interstitial C near the nitrided SiO2/4H-SiC(11-20) interface, d = 0.1 Å from interface 2 (a-SiO2 side), H_1N_1Si_1 neighbour shell at q = +2, O_1Si_2 at q = -2 | r2SCAN (remark: one site in one model; the defect moves or rebonds away from this site; the same calculation in HSE06 missed its lab check) | U_eff (q = +1): 0.16 eV
silver interstitial near the heterointerface of an amorphous Al2O3 film on amorphous InGa3Zn2O8, 1.5 Å from interface 2 on the a-InGa3Zn2O8 side, q = +3: 4 O neighbours, q = +1: 3 O + 1 Zn neighbours | HSE06 (remark: one site in one model; includes a wider rearrangement of the stack; the defect moves or rebonds away from this site; not converged with the cell's size) | U_eff (q = +2): 0.01 eV
a Ga vacancy near the interface of SiO2 on the polar faces of GaN, 3.9 Å into the GaN from interface 2, the N face, (000-1), of GaN against SiO2, at a site bonded to 4 N | r2SCAN (remark: one site in one model; the same calculation in HSE06 missed its lab check) | U_eff (q = -1): 0.41 eV
a P vacancy near the interface of HfO2 on In-terminated InP(001), 4.9 Å into the InP from interface 2, the lower cation-terminated (001) face of InP against HfO2, at a site bonded to 4 In | HISS (remark: one site in one model; the same calculation in HSE06 missed its lab check) | U_eff (q = 0): -0.34 eV | U_eff (q = -1): 0.99 eV
H_i near Al2O3/As-terminated GaAs(001), interface 2: Al2O3/bottom GaAs(001) face, termination: As, depth into GaAs: 1.0 Å, bonded neighbors: 1 As (charge +1), 1 As (charge -1) | r2SCAN (remark: one site in one model; the same calculation in HSE06 missed its lab check) | U_eff (q = 0): -0.79 eV
vacancy on the Ga site near the interface of HfO2 and GaN (0001), 6.1 Å into the GaN from interface 1 (Ga-face (0001) GaN against HfO2), site bonded to 4 N | HSE06 (remark: one site in one model; this method missed its lab check) | U_eff (q = -1): 0.39 eV
V_O near the Al2O3/Ge(001) interface, interface 2: lower (001) Ge face in contact with Al2O3, site 0.6 Å inside a-Al2O3, coordinated by 1 Al + 2 Ge | HSE06 (remark: one site in one model; includes a wider rearrangement of the stack; not converged with the cell's size; this method missed its lab check) | U_eff (q = -1): -1.32 eV
Ge vacancy near the SiO2/Si0.5Ge0.5(001) interface (Si0.5Ge0.5 strained to Si), 9.1 Å from interface 2 on the Si0.5Ge0.5 side, at a site with 2 Ge and 2 Si nearest neighbours | HSE06 (remark: one site in one model; a nearby site is lower; a lower state of another sort isn't counted; not converged with the cell's size; this method missed its lab check) | U_eff (q = -1): 0.35 eV | U_eff (q = -2): 0.50 eV | U_eff (q = -3): 0.29 eV
near-interface V_Al in a pseudomorphic Al0.25Ga0.75N/GaN(0001) heterostructure, in Al0.25Ga0.75N, 6.1 Å from interface 2 (GaN (000-1), N face, against Al0.25Ga0.75N), 4 N neighbours | HISS (remark: one site in one model; a broken-symmetry spin state; the same calculation in HSE06 missed its lab check) | U_eff (q = 0): 0.24 eV
V_O near the HfSiO4/Si(001) interface, interface 2: lower (001) Si face in contact with HfSiO4, site 0.7 Å inside a-HfSiO4, coordinated by 2 Hf + 1 Si | HISS (remark: one site in one model; not converged with the cell's size; a lower structure may be missing; the same calculation in HSE06 missed its lab check) | U_eff (q = +1): -0.12 eV
a Ga vacancy near the interface of pseudomorphic Al0.5Ga0.5N on GaN(0001), 6.2 Å into the GaN from interface 1, the Ga face, (0001), of GaN against Al0.5Ga0.5N, at a site bonded to 4 N | r2SCAN (remark: one site in one model; the defect moves or rebonds away from this site; the same calculation in HSE06 missed its lab check) | U_eff (q = +3): 0.77 eV
interstitial O near the orthorhombic Hf0.5Zr0.5O2(100)/amorphous SiO2 interface, 3.0 Å into the orthorhombic Hf0.5Zr0.5O2 from interface 2, bonded to 1 Hf + 2 Zr at charge +1, bonded to 1 Hf + 2 Zr at charge -2 | r2SCAN (remark: one site in one model; the defect moves or rebonds away from this site; its depth differs with its charge; the same calculation in HSE06 missed its lab check) | U_eff (q = -1): -0.96 eV